| Crystal | Space group | Case | Theory | Shear modulus (at small strain) [GPa] |
|---|---|---|---|---|
| O2Ti | P42/mnm, no. 136 | rutile-type structure, shear on (110) along [001], other stresses relaxed | r²SCAN | 128 |
| Rh | Fm-3m, no. 225 | under (001)[110] shear, all other stress components relaxed | r²SCAN | 198 |
| Ga2O3 | R-3c, no. 167 | corundum structure, (0001)[-1100] shear, all other stress components relaxed | r²SCAN | 86 |